Formula, Space group, Theory, Remark, Magnetization M [μB/atom]
Ag2HgSnTe4, I-42m, HSE06+D3, -, 0.00
cobalt scandium aluminum fluoride (CoSc8Al7F48), No. 148, PBE0, the magnetic order is undecided, 0.06
intermetallic SrMg6Ga2, No. 12, DFT (r2SCAN), -, 0.00
Sc2SeS2, No. 71, r²SCAN+rVV10, -, 0.00
Ti4P3, I-43d, DFT (r2SCAN), -, 0.00
niobium manganese boride (NbMnB3), No. 63, DFT (r2SCAN), -, 0.00
strontium tin oxide (SrSnO3), No. 63, DFT (r2SCAN), -, 0.00
LuMoO4, C2/c, r²SCAN+rVV10, -, 0.00